Calculations on a Ti₃CN₂(010) slab in C2/c (4.5 Å thick film) with MACE-MPA-0 (machine-learned potential) yield a surface energy γ of 3.4 J/m².
Calculations on a TaW₂N₃(101̄0) slab in P6̄2m (4.3 Å thick film) with PBE yield a vacuum work function of 4.4 eV.
Calculations on Cd_Al (next to 4 P) in Ga₂Al₂P₃As in Amm2 (with 12.5% cadmium) with PBE yield a unit-cell edge length a of 3.926 Å, a b of 7.918 Å, a c of 11.22 Å, an average distance from the dopant site to its 4 nearest neighbors of 2.559 Å and a relative change in volume per atom of 1.319 %.
Calculations on WSiC₂ in P6₃mc with PBEsol yield a K_0 of 232 GPa.
With LDA, we obtain for a CoNiSi₂(010) slab in Pmn2₁ (15.4 Å thick film) a mean nearest-neighbour distance of 2.238 Å, a film thickness (nucleus to nucleus) of 14.48 Å and a shortest interatomic distance d_min of 2.227 Å.
Calculations on the (110) surface of bct Sn in I4/mmm (10.0 Å film) with LDA yield a theoretical band-gap energy of 0.0 eV. As measured, bulk Sn (α (gray tin), Fd-3m) has a band gap of 0.0 eV (zero-gap).
Calculations on a 2D sheet of 3R-MoS₂ in R3m (thickness of 4 layers) with PBE+D3(BJ) yield an electron effective mass m* of 0.74 m₀.
With PBEsol, we obtain for the (100) surface of BiCuSeO in P4/nmm (7.9 Å film) (remark: doubtful: it includes the strain energy of another functional's geometry) a surface energy γ of 0.5 J/m².
Calculations on Oᵢ⁰ in 6H-SiC in P6₃mc (48-atom supercell, Si-rich conditions) with SevenNet-l3i5 (machine-learned potential) yield an E_form of 0.3 eV.
Calculations on Al₅InAs₅P in Cm with PBEsol+D3 (remark: doubtful) yield an electron effective mass m* of 0.32 m₀.
Calculations on a L12 Ni₃Fe(111) slab (4.0 Å thick film) with PBE yield a D(E) averaged from about 0.2 eV below to about 0.2 eV above E_F of 1.083 states/eV per atom and a largest atomic spin magnetic moment of 2.860 μB.
Calculations on Ge₈S₂Se₃Te₃ in Pm with HSE06@PBE yield a theoretical largest E_g near the Fermi energy of 0.909 eV and a theoretical gap between the highest occupied and lowest unoccupied levels of 0.909 eV.
Calculations on an In₂AlP₂As(112̄0) slab in P3m1 (8.3 Å thick film) with PBE yield a surface energy γ of 0.5 J/m².
Calculations on the (11-20) surface of alpha-LiAlO2 in R-3m (5.7 Å film) with PBEsol (remark: doubtful: it includes the strain energy of another functional's geometry) yield a surface energy γ of 2.1 J/m².
Calculations on a Fe₂CoNi(010) slab in Cm (7.5 Å thick film) with LDA yield a D(E) averaged from about 0.2 eV below to about 0.2 eV above E_F of 1.036 states/eV per atom, a spin polarisation of the electronic states near the Fermi level of -70.38 % and a largest atomic spin magnetic moment of 2.970 μB.
Calculations on a film with its surfaces parallel to the (101̄0) planes of MnSb (thickness ≈ 10 Å, Bi substituted for the outermost Sb) with LDA yield a D(E) averaged from about 0.2 eV below to about 0.2 eV above E_F of 0.938 states/eV per atom, a spin polarisation of the electronic states near the Fermi level of -23.14 % and a largest atomic spin magnetic moment of 3.015 μB.